Simulation summary

* Ga8As3Sb5 [Amm2], substitutional Se on the Sb site (site 3 of 4), 1-in-10 replacement: r2SCAN+D3(BJ) (remark: doubtful) substitution energy E_sub -0.06 eV
* V11Fe(001) [Immm], 6.2 Å thick film: r²SCAN γ_surf 2.89 J/m²
* TiPdSi [P-62m], Mn substituting for Ti, 1 in 9: r²SCAN density of states within about 0.4 eV of the Fermi energy 0.579 states/eV per atom, spin polarisation near the Fermi level 2.57 %, total spin moment ms of the cell 2.734 μB, largest on-site spin moment 3.963 μB
* K2AgCoH6(11-20) [P-3m1], 11.2 Å thick film: r2SCAN+rVV10 E_vac − E_CBM 2.05 eV
* Cr3GaC2 [P63/mmc]: r²SCAN unit-cell edge length a 2.972 Å, cell parameter along the c axis 16.90 Å
* Ti2NbPt3(001) [Imma], 17.7 Å thick film: r²SCAN γ_surf 2.46 J/m²
* ZrTiVSe6 [Cm]: HSE06+D3(BJ) net magnetic moment μ 0.17 Bohr magnetons per atom
* Mn2Fe5Co [P-6m2], (11-20) surface, 4.9 Å film: HSE06 (remark: doubtful: the cells may differ in a second way, such as a distortion that only some of them made, so their differences needn't come from the stated change) net magnetic moment μ 3.12 Bohr magnetons per atom